{"formula": "ZnHgAsBr", "sg": "R3m", "xc": "PET-OMAD-S (machine-learned potential)", "Hill shear modulus [GPa]": 13.14, "Hill-averaged Young's modulus [GPa]": 35.48, "elastic modulus C11 [GPa]": 66.94, "elastic modulus C12 [GPa]": 35.86, "elastic modulus C13 [GPa]": 20.22, "elastic modulus C33 [GPa]": 69.60}
{"formula": "CuCrS₂", "sg": "R3m", "case": "+1% biaxial strain in the (0001) plane", "xc": "MACE-MPA-0 (machine-learned potential)", "energy relative to the unstrained structure [meV/atom]": 1.674, "average in-plane stress (tensile positive) [GPa]": 1.600}
{"formula": "CsZnAs3O6", "sg": "R3", "xc": "DFT-PBEsol", "V/N [Å3/atom]": 18.2}
{"formula": "CdZn₅S₆", "sg": "P3m1", "case": "+1.5% biaxial strain in the (0001) plane", "xc": "DFT-PBEsol", "V/N [Å3/atom]": 20.5}
{"formula": "Fe₄Co₃Ni", "sg": "Cmmm", "xc": "DFT-PBEsol", "remark": "doubtful: it includes the strain energy of another functional's geometry", "E_f [eV atom⁻¹]": 0.01}
{"formula": "HfNb2CN2", "sg": "I4mm", "xc": "MACE-MPA-0 (machine-learned potential)", "Hill shear modulus [GPa]": 132.8, "Hill-averaged Young's modulus [GPa]": 346.7, "elastic modulus C11 [GPa]": 498.3, "elastic modulus C12 [GPa]": 268.3, "elastic modulus C13 [GPa]": 157.4, "elastic modulus C33 [GPa]": 519.9}
{"formula": "ScAlN2", "sg": "R3m", "case": "+1.5% biaxial strain in the (10-10) plane", "xc": "mBJ", "remark": "doubtful: the k-points may have missed a band edge, or a crossing of bands", "harmonic mean of the directional hole effective masses [m0]": 2.463}
{"formula": "cubic double perovskite Sr₂GaSbO₆", "xc": "DFT-PBE", "m_e* [m0]": 0.17}
{"formula": "AlB2-type YB₂", "xc": "DFT-PBE", "Debye temperature derived from elastic moduli [K]": 785.1}
{"formula": "Pt₄B₃", "sg": "C2/c", "xc": "DFT-PBEsol", "V/N [Å3/atom]": 11.7}
{"formula": "ZrSSe", "sg": "P3m1", "xc": "PET-OMAD-S+D3(BJ) (machine-learned potential)", "V/N [Å3/atom]": 21.5}
{"formula": "BaHg", "sg": "Pm3̄m", "case": "on the lattice of SrHg", "xc": "DFT-PBEsol", "remark": "without LO-TO splitting", "maximum zone-center phonon frequency (no LO-TO splitting) [cm-1]": 96}